Calculated properties

Formula & Symmetry & Case & Theory & Remark & Theoretical E_g [eV] & expt. \\
\hline
NiAs-type AlP & P63/mmc & at 8 GPa & HSE12s & - & 0.0 & AlP (F-43m) at ambient pressure: band gap 2.45 eV (300 K) \\
Ga2B4N3P3 & #21 & on the lattice of Al2B4N3P3 & HSE06 & - & 1.0 & - \\
SnTeSe & #31 & - & LDA & - & 0.0 & - \\
Ge2In2STe4 & P-3m1 & on the lattice of Sn2In2STe4 & r²SCAN+rVV10 & doubtful: the gap is so narrow that the bands may be crossed or inverted & 0.1 & - \\
Nb2TiSnS8 & #2 & - & vdW-DF2 & - & 0.0 & - \\
GaAlN2 & #59 & at 4 GPa & HSEsol & - & 3.5 & - \\
BaRhGa & #129 & on the lattice of SrRhGa & PBEsol & - & 0.0 & - \\
TlInCd2F4Cl2 & #107 & at 4 GPa & HSE06 & - & 2.6 & - \\